Calculated properties

compound; symmetry; case; theory; remark; result
ordered Hf0.5Zr0.5O2; Pc; O_i-W_Hf associate, polar orthorhombic phase, Hf and Zr in alternate (001) planes, charge -1, spin 1/2, about C1 symmetry, nucleus: W with 7 O at 1.85 to 2.24 Å, part of the defect and with the most spin; r2SCAN on HSE06 geometries; -; integrated spin magnetization in the atom's Voronoi volume 0.744 electrons
C-type Y2O3; -; point defect Ti_Y, charge +2, spin 1/2, on the Y site with 6 O at a mean 2.28 Å, about C1 symmetry, nucleus: Ti with 5 O at 1.85 to 2.13 Å, part of the defect, 2.93 Å from the atom with the most spin; HSE06 hybrid DFT; -; "integrated spin magnetization in the atom's Voronoi volume -0.016 electrons; s contribution to the site's PAW-sphere spin magnetisation -0.001 electrons; PAW-sphere p spin population of the atom -0.002 electrons; d-projected spin magnetization within the atom's PAW sphere -0.014 electrons"
cubic InP; F-43m; V_P-Se_P associate, charge +1, spin 1/2, about C1 symmetry, nucleus: In with 2 P at 2.62 to 2.70 Å, 1 Se at 3.10 Å and 2 In at 3.14 to 3.29 Å, 3.14 Å from the atom with the most spin; HSE06 hybrid DFT; this charge is never the stable one; "integrated spin magnetization in the atom's Voronoi volume 0.135 electrons; s contribution to the site's PAW-sphere spin magnetisation -0.013 electrons; PAW-sphere p spin population of the atom 0.095 electrons; d-projected spin magnetization within the atom's PAW sphere 0.018 electrons"
diamond cubic Si; Fd-3m; Zn on Si's site next to interstitial Li, charge 0, spin 1/2, about C1 symmetry, nucleus: Si with 4 Si at 2.35 to 2.36 Å, 3.81 Å from the atom with the most spin; PBEsol on HSE06 geometries; probably depends on the cell's size; integrated spin magnetization in the atom's Voronoi volume 0.017 electrons
zinc-blende Si0.5Ge0.5; F-43m; point defect Co_i, an ordered alloy, charge +1, spin 1, about Td symmetry, nucleus: Ge with 4 Si at 2.40 to 2.44 Å and 1 Co at 2.81 Å, 2.81 Å from the atom with the most spin, mean of 6 alike; r2SCAN on HSE06 geometries; -; integrated spin magnetization in the atom's Voronoi volume -0.005 electrons
ferroelectric orthorhombic HfO2; -; Y_Hf-Ta_Hf associate, charge -1, spin 1/2, about C1 symmetry, nucleus: Hf with 7 O at 1.99 to 2.25 Å, 3.93 Å from the atom with the most spin; PBEsol on HSE06 geometries; the electron may be partly the host's own; integrated spin magnetization in the atom's Voronoi volume 0.008 electrons
HfSiO4; I41/amd; La_Hf-La_Hf associate, charge 0, spin 1, about C1 symmetry, nucleus: Si with 4 O at 1.59 to 1.65 Å, 1.65 Å from the atom with the most spin; PBEsol on HSE06 geometries; the defect's images may have set the spin's place; integrated spin magnetization in the atom's Voronoi volume -0.006 electrons
β-SiC; -; point defect Co_Si, 3C polytype, charge -2, spin 3/2, about Td symmetry, nucleus: Si with 4 C at 1.82 to 1.90 Å, 3.07 Å from the atom with the most spin, mean of 12 alike; HSE06 hybrid DFT; -; "integrated spin magnetization in the atom's Voronoi volume 0.014 electrons; s contribution to the site's PAW-sphere spin magnetisation 0.001 electrons; PAW-sphere p spin population of the atom 0.001 electrons; d-projected spin magnetization within the atom's PAW sphere 0.004 electrons"
Ge-I; -; S_Ge-C_Ge associate, at the measured lattice, charge +1, spin 1/2, about C3v symmetry, nucleus: Ge with 4 Ge at 2.45 Å, 5.76 Å from the atom with the most spin, mean of 3 alike; HSE06 hybrid DFT; -; "integrated spin magnetization in the atom's Voronoi volume 0.015 electrons; s contribution to the site's PAW-sphere spin magnetisation 0.001 electrons; PAW-sphere p spin population of the atom 0.008 electrons"
h-BN; P63/mmc; Si_B-O_N associate, at the measured lattice, charge +1, spin 1/2, about Cs symmetry, nucleus: Si with 2 N at 1.68 Å and 1 O at 1.75 Å, part of the defect and with the most spin; PBEsol on HSE06 geometries; -; integrated spin magnetization in the atom's Voronoi volume 0.549 electrons
beta-Ga2O3; -; point defect Mo_Ga, charge 0, spin 3/2, on the Ga site with 6 O at a mean 2.00 Å, about Cs symmetry, nucleus: Mo with 6 O at 2.06 to 2.13 Å, part of the defect and with the most spin; HSE06 hybrid DFT; -; "integrated spin magnetization in the atom's Voronoi volume 2.453 electrons; s contribution to the site's PAW-sphere spin magnetisation 0.010 electrons; PAW-sphere p spin population of the atom -0.003 electrons; d-projected spin magnetization within the atom's PAW sphere 2.192 electrons; atomic f spin population ρ_f (PAW sphere) 0.002 electrons"
C; Fd-3m; Sn_C-Mg_C associate, charge -1, spin 1/2, about C1 symmetry, nucleus: C with 4 C at 1.47 to 1.57 Å, 2.38 Å from the atom with the most spin; r2SCAN on HSE06 geometries; -; integrated spin magnetization in the atom's Voronoi volume 0.014 electrons